ordered Fe3Ge0.5Si0.5 in P4/mmm by DFT-r2SCAN → formation energy -0.1 eV/atom
Zr2Cr3Si4 in P2_1/c by DFT-r2SCAN → states at the Fermi level per eV per atom of its element (Zr 4d) 0.38, states at the Fermi level per eV per atom of its element (Cr 3d) 0.56, states at the Fermi level per eV per atom of its element (Si 3p) 0.080
MnZn2 in I4_1/amd by DFT-r2SCAN → electrons per atom (filled shells, Mn 3d) 5.9, band centre from the Fermi level (filled shells, Mn 3d) -2.73 eV, electrons per atom (filled shells, Zn 3d) 10, band centre from the Fermi level (filled shells, Zn 3d) -7.65 eV
Co3O2F4 in P-1 by r2SCAN+U → plasma frequency 0.19 eV, rms Fermi velocity 0.77 ×10⁵ m/s, lowest plasma frequency 0.14 eV, highest plasma frequency 0.25 eV, resistivity times mean free path along best axis 674 ×10⁻¹⁶ Ω m², spin polarisation of current 100 %
Mn3GeN in Cmcm by DFT-r2SCAN → density 6.49 g/cm³
Ti2MoGe in P4/mmm by DFT-r2SCAN → permittivity at 633 nm (ε1) 8.3, permittivity at 633 nm (ε2) 31
SrCaCoN2 in C2/m by DFT-r2SCAN → elastic constant (C46) 0.6 GPa
Yb(H2PO2)3 in C2/m by DFT-HSE06 → computed band gap 4.8 eV
ScNi2In2 in P-3m1 by DFT-r2SCAN → plasma frequency 4.43 eV, rms Fermi velocity 6.30 ×10⁵ m/s, resistivity times mean free path 16.2 ×10⁻¹⁶ Ω m², lowest plasma frequency 3.83 eV, highest plasma frequency 5.43 eV, resistivity times mean free path along best axis 10.9 ×10⁻¹⁶ Ω m²
CaHgGe in P6_3mc by DFT-r2SCAN → states at Fermi level with spin-orbit coupling 0.04 per eV per atom
Y2ZnSi3 in Imm2 by DFT-r2SCAN → bulk modulus 95 GPa
VHI4 in C2/c by r2SCAN+U+rVV10 → magnetisation 0.10 T
Mg3In2 in R-3m by DFT-r2SCAN → plasma frequency 7.77 eV, rms Fermi velocity 12.0 ×10⁵ m/s, resistivity times mean free path 10.4 ×10⁻¹⁶ Ω m², lowest plasma frequency 6.94 eV, highest plasma frequency 8.15 eV, resistivity times mean free path along best axis 9.67 ×10⁻¹⁶ Ω m²
La2FeIr4Ge3 in P-4m2 by DFT-r2SCAN → field gradient Vzz (La) 3.65 ×10²¹ V/m², field gradient's asymmetry (La) 0.21, quadrupole coupling size (La) 18.2 MHz, highest NQR line (La) 3.88 MHz, field gradient Vzz (Fe) 1.44 ×10²¹ V/m², field gradient's asymmetry (Fe) 0.00
PdCr2Te6 in P-31m by r2SCAN+rVV10 → bulk modulus 39 GPa
C16H20N10O8Zn in P-1 by r2SCAN+rVV10 → electrons per atom (filled shells, N 2p) 3.3, band centre from the valence band top (filled shells, N 2p) -4.46 eV, electrons per atom (filled shells, H 1s) 0.6, band centre from the valence band top (filled shells, H 1s) -5.89 eV